Simulation summary

DFT (r2SCAN) run on Ag4Au (10-11) (R-3m), 7.4 Å slab finished: surface energy = 1.0 J/m^2
TASK run on LiS2Sn (10-10) (R-3m), 4.3 Å slab (remark: doubtful: a label or description may not fit the structure that was computed) finished: ionization potential (IP) = 5.8 eV
Stillinger-Weber (force field) run on Cd4HgS2Se3 (R3m) finished: V/N = 27 Å³ per atom
DFT (r2SCAN) run on Cl5Cs2IrO (Cmcm), neutral Ir monovacancy (V_{Ir}), 36-atom supercell, elemental reference states (remark: doubtful: it includes the strain energy of another functional's geometry) finished: E_form = 6.0 eV
AM05 run on MoNi4 (I4/m) finished: DOS near E_F (about ±0.2 eV) = 1.032 states/eV per atom
hybrid DFT (HSE06) run on Al3BaMn (Pm-3m), La at the Ba position (La_{Ba}), substitution level 1/8 (remark: doubtful: it includes the strain energy of another functional's geometry) finished: ΔE_sub = -1.0 eV
r2SCAN+D3(BJ)-ATM run on AsCNbTi (11-20) (P-3m1), 6.5 Å slab finished: WF = 4.2 eV
optB88-vdW run on Cu2GaY2 (Cmmm) (remark: doubtful: it includes the strain energy of another functional's geometry) finished: ΔH_f = -0.4 eV per atom